First-principles data

compound; symmetry; theory; formation energy [eV atom⁻¹]
Ca6Se3S2; C2/m; DFT (r2SCAN); -2.1